DFT results

monoclinic P21/c Hf0.5Zr0.5O2 with 3.12% cation-site Mg doping and 1.56% of O sites vacant for charge compensation, stress-free, Zr16Hf15MgO63 SQS supercell, one configuration by r²SCAN+rVV10 → mean Born charge of magnesium 2.26 e, mean Born charge of hafnium 5.14 e, mean Born charge of zirconium 5.23 e, mean Born charge of oxygen -2.59 e
polar Pca2₁ Hf0.5Zr0.5O2 containing Mg on 3.12% of cation sites together with compensating O-site vacancies on 1.56% of O sites, (111) thin film under +3% biaxial strain, one quasirandom Zr16Hf15MgO63 supercell by r²SCAN+rVV10 → mean Born charge of magnesium 2.26 e, mean Born charge of hafnium 5.21 e, mean Born charge of zirconium 5.29 e, mean Born charge of oxygen -2.62 e
t-phase HfO2 (P42/nmc) with 3.12% Mg (cation-site basis) and 1.56% compensating O vacancies (O-site basis), in-plane lattice fixed to the polar phase's (111) plane at +1% biaxial strain, most stable orientation of this phase, one Hf31MgO63 special quasirandom structure by r²SCAN+rVV10 (remark: the tetragonal cell is distorted, and is tetragonal only on average) → mean Born charge of magnesium 2.30 e, mean Born charge of hafnium 5.17 e, mean Born charge of oxygen -2.58 e
polar Pca2₁ ZrO2 containing Mg on 6.25% of cation sites together with compensating O-site vacancies on 3.12% of O sites, stress-free, Zr30Mg2O62 SQS supercell, one configuration by r²SCAN+rVV10 → mean Born charge of magnesium 2.29 e, mean Born charge of zirconium 5.30 e, mean Born charge of oxygen -2.64 e
monoclinic P21/c ZrO2 with 3.12% cation-site Mg doping and 1.56% of O sites vacant for charge compensation, in-plane lattice fixed to the polar phase's (001) plane at +1% biaxial strain, most stable orientation of this phase, one Zr31MgO63 special quasirandom structure by r²SCAN+rVV10 → mean Born charge of magnesium 2.28 e, mean Born charge of zirconium 5.25 e, mean Born charge of oxygen -2.62 e
polar Pca2₁ Hf0.5Zr0.5O2 containing Mg on 6.25% of cation sites together with compensating O-site vacancies on 3.12% of O sites, (001) thin film under +2% biaxial strain, one quasirandom Hf15Zr15Mg2O62 supercell by r²SCAN+rVV10 → mean Born charge of magnesium 2.28 e, mean Born charge of hafnium 5.17 e, mean Born charge of zirconium 5.26 e, mean Born charge of oxygen -2.60 e